Task: estimate the HSE06-D3(BJ)//r2SCAN+rVV10 with a CCSD(T) cluster correction result for the etch step (*O)3Si(NH2) + H2O(g) → (*O)2Si(NH2)(OH) + *OH (H2O breaking the Si-O back bond) on α-cristobalite SiO2(101) slab terminated by 4.9 single Si–OH groups per nm² of surface (1.63 nm² surface cell) (remark: not checked against measurements).
Answer: binding energy of the reactant to the surface (negative if bound) -0.68 eV

Q: What does hybrid DFT (HSE06) give for F on C's site next to interstitial F in 4H-SiC (space group P63mc) (on the quasi-cubic site of C, net spin 1 μB at charge +1 and 0 μB at charge 0) (remark: such barriers missed their lab check, and real ones can be far lower)?
A: The classical electron capture barrier at charge +1 from the configuration coordinate diagram is 0.14 eV and the ΔE_b for e⁻ capture (Marcus), initial charge state +1 is 0.13 eV.